First-principles data

Task: estimate the HSE06 result for ordered Sr0.5Ca0.5Se in R-3m, no. 166.
Answer: computed Eg 2.99 eV

Task: estimate the r2SCAN result for AcFe7MgS32Sc15 in R3m, no. 160.
Answer: computed Eg 0.57 eV

Q: What does HSE06 give for rocksaline MgN2W?
A: The computed Eg is 1.62 eV.

Q: What does HSE06 give for γ-MnS in P63mc?
A: The computed Eg is 3.94 eV.

Task: estimate the r2SCANh result for Ag7InP8N16 in P-4.
Answer: computed Eg 1.75 eV

Q: What does r2SCAN give for Cs3Ta2As4O12Cl in P-3?
A: The computed Eg is 3.60 eV.

Q: What does r2SCAN give for La3Nb8O24 in C2/m, no. 12?
A: The computed Eg is 0.00 eV.

Q: What does r2SCAN give for AlB2InO6 in R-3, no. 148?
A: The computed Eg is 4.83 eV.